{"formula": "RhMnAs", "sg": "P6̄2m, #189", "xc": "r²SCAN", "formation energy [eV/atom]": -0.52}